First-principles data

CoNi2Zn (space group I4/mmm)
functional: DFT-PBEsol
density of states within about 0.2 eV of the Fermi level: 1.127 states/eV per atom
mean Fermi velocity: 2.297 10⁵ m/s
spin polarisation near the Fermi level: -65.61 %
shear modulus (Hill average): 83.32 GPa
Young's modulus (Hill average): 219.3 GPa
elastic constant C11: 255.0 GPa